Simulation summary

orthorhombic ordered Ga0.2Al0.8Sb (#44), temperature: 300, mass of: Ga, mass: 27.0; Boltzmann equation in the hybrid HSE06, with Ga's mass set to 27; HSE06 Boltzmann-transport mean phonon thermal conductivity at 300 K with mass substitution on one element 49.08 W/(m·K); κL along the highest-κL direction with one element's mass modified (BTE, HSE06, 300 K) 54.07 W/(m·K); lattice thermal conductivity along the least conductive direction at 300 K (BTE, HSE06, atomic mass of one element changed) 42.19 W/(m·K); HSE06 BTE anisotropy factor of κ_lat (max/min over directions) at T = 300 K with the mass of one atomic species changed 1.28; HSE06-BTE mean phonon thermal conductivity κph at 300 K with no isotope disorder and the mass of one element substituted 51.07 W/(m·K); mean frequency-normalised phonon broadening at 300 K from HSE06 Boltzmann transport with one element's atomic mass artificially changed 0.18 %
RbYTe2 (P63/mmc); perturbation theory (r²SCAN); high-frequency dielectric constant used as input to AMSET 5.8
trigonal TcMg2Sc3 (#164); revTPSS; formation energy from the elements 0.0 eV per atom
ReSi (P213); r²SCAN, from the Fermi surface; directionally averaged Drude plasma energy 3.66 eV
Ba2ZnMoO6 (Fm-3m); a fit to the RPA's screening (on r²SCAN's bands); inverse screening length μ 1.45 Å⁻¹
monoclinic CuY4Te8 (#7); r²SCAN+rVV10; volume per atom 29 Å^3/atom
orthorhombic Zn2MgS3 (#36); ensemble Monte Carlo (on r²SCAN's valleys corrected by HSE06); electron v_avg from x = 0 to 50 nm under an applied field of 100 kV/cm 1.79 10⁷ cm/s; electron drift velocity at 100 kV/cm 1.82 10⁷ cm/s
orthorhombic Sn2SrO3 (#62); HSE06+D3; volume per atom 19 Å^3/atom
orthorhombic Cu5Pd7Y (#44); r²SCAN, with independent particles; k (film, λ = 365 nm) 3.08; film refractive index at 365 nm 2.12
monoclinic ordered Ba0.2Sr0.8O (#12); PBE0; clamped-ion dielectric permittivity ε(∞) 3.43; lowest zone-center optical phonon frequency 79 cm⁻¹; frequency of the highest optical mode at the Γ point (LO–TO splitting included) 470 cm⁻¹
monoclinic Ba5Nb2O11 (#15); r²SCAN+rVV10; compression modulus 88 GPa
monoclinic Bi2Ba2O5 (#14); DFT (r2SCAN); κL along the highest-κ direction at 300 K (r2SCAN, BTE) 1.61 W/(m·K)